First-principles data

Compound	System	Method	Remark	Result
aqueous-phase Si–O bond scission in the SiO$_2$ cluster model Si(OH)$_3$-OSi(OH)$_3$ by HF in the presence of H$_3$PO$_4$	microsolvated by 3 additional H2O, c(preassociated etchant) = 1 mol/L, associative path	PBE0-D3(BJ)/SMD//B3LYP-D4	this method missed its lab check; in ωB97M-V/SMD it lies below a neighboring minimum, so is no barrier from that side	Gibbs energy of the second transition state relative to the separated reactants (H transfer, 25 °C) 29.0 kJ/mol
reaction Ir(MeCp)* + O* → Ir(cyclo[C(CH2)CHCHCHCH])* + OH* on Ir(211)	-	optB88-vdW//rev-vdW-DF2	this method puts whole depositions too far uphill	reaction energy (each species adsorbed separately) -0.54 eV
gaseous Y(iPr-fmd)2	name: bis(N,N'-diisopropylformamidinato)yttrium	binary-encounter-Bethe (BEB) theory on Hartree-Fock orbitals with an ωB97M-V threshold	not checked against measurements; Hartree-Fock's electronic state may differ from DFT's	electron-impact ionization rate coefficient (Maxwellian electrons, kT = 2 eV) 7.4e-15 m³/s; electron-impact ionization rate coefficient (Maxwellian electrons, kT = 3 eV) 2.4e-14 m³/s; electron-impact ionization rate coefficient (Maxwellian electrons, kT = 5 eV) 8.8e-14 m³/s; electron-impact ionization rate coefficient (Maxwellian electrons, kT = 10 eV) 3.6e-13 m³/s
Ru(0001) with a quarter monolayer of atomic oxygen adsorbed at hcp hollows in a (2×2) arrangement	surface Ru atom (bonded to H and 9 Ru, and to Si of the adsorbate; 1.2 Å below the adsorbate-free surface's top heavy atom) beside reacted SiH3(NMe2) (split into C2H7NSi (on Ru) and 2 × H (on Ru)), adsorbed at a surface density of 0.99 × 10¹⁴ per cm²	r2SCAN+rVV10	other products may be lower	bond length Ru-H 1.70 Å; shortest bond length Ru-Ru 2.61 Å; longest bond length Ru-Ru 2.78 Å; bond length Ru-Si (to the adsorbate) 2.33 Å
YAG garnet	interstitial molybdenum, under the most favourable growth conditions for the dopant, Δμ_Mo = 0 eV relative to the elemental phase	r2SCAN with HSE06 band edges	a lower state may be missing; not checked against measurements	formation energy with Fermi level at valence band top (charge +2) 0.09 eV; formation energy with Fermi level at valence band top (charge +1) 4.75 eV; formation energy with Fermi level at valence band top (charge 0) 9.73 eV
Si(100)-(2×1):H with one H per dimer atom	reaction Si-H* + Hf(MeCp)2Me2 → Si-Hf(MeCp)2Me* + CH4 (Hf(MeCp)2Me2 = dimethylbis(methylcyclopentadienyl)hafnium), surface cell area 1.18 nm²	ωB97M-V//r2SCAN+rVV10	not checked against measurements	reaction energy (from the separated reactants to the adsorbed products) -1.43 eV; reaction energy (from the separated reactants to the separated products) -1.22 eV; desorption energy of the gaseous product 0.22 eV
reaction Ir(cyclo[CCH2CH2CHCHCH2CH2CH])* → Ir* + cyclo[CCH2CH2CHCHCH2CH2CH]* on Si-terminated IrSi(011) (axes b < a < c)	-	rev-vdW-DF2	this method missed its lab check; only an estimate, as no saddle converged	activation barrier from the adsorbed reactant 1.97 eV
F-terminated rutile TiO$_2$(110) with terminal and bridging fluorine densities of 5.2 and 5.2 nm⁻², respectively	etch step *TiF2 + HCl(g) → *TiF2-Cl + H (on 1 O) (HCl splitting its H-Cl bond), initial bond lengths of one Ti at the site: Ti–O 1.86, 1.90, 1.90, 2.02 Å and Ti–F 1.97, 1.97 Å, 1.15 nm² cell	r2SCAN+rVV10	not checked against measurements; a surface atom is also pulled from its site; sensitive to the slab's thickness; the surface is metastable, as it has a lower form	reaction energy (from the separated reactants to the product) 0.75 eV
surface reaction Al(CH$_3$)$_2$Cl_ads → Al(CH$_3$)$_2$_ads + Cl_ads on single-crystal Mo(110)	-	rev-vdW-DF2	this method missed its lab check; it probably has a faster way to split	activation barrier from the adsorbed reactant 0.01 eV; energy of the transition state relative to the gas-phase reactant -2.00 eV
copper (111) surface, bare before adsorption, with 13.7 × 10¹⁴ I atoms/cm² adsorbed	0.66 nm² supercell	r2SCAN+rVV10	a rebuilt layer, which a real surface needn't reach; from a provisional projection; r2SCAN+rVV10's magnetism here may be an artefact	mean I-Cu ICOHP (added I bonded to 2 Cu) -1.81 eV; mean I-Cu bond order ICOBI (added I bonded to 2 Cu) 0.33
gaseous TaF3Cl2	name: dichlorotrifluorotantalum	ωB97X-D3(BJ)	-	shortest Ta-F distance (center to ligand) 1.850 Å; longest Ta-F distance (center to ligand) 1.877 Å; Ta-Cl distance (center to ligand) 2.270 Å; Cl-Ta-Cl angle 117 degrees; smallest Cl-Ta-F angle 91 degrees; largest Cl-Ta-F angle 121 degrees
GaN (wurtzite), O content 6.25% of anion sites, compensating cation vacancies 2.08% of cation sites	σ = 0, Ga$_{47}$N$_{45}$O$_3$ supercell, monodomain	DFT-HSE06	not checked against measurements	piezoelectric constant e33 0.74 C/m²; piezoelectric constant e31 -0.45 C/m²; piezoelectric constant e15 -0.30 C/m²; piezoelectric constant e31,f of a clamped film -0.63 C/m²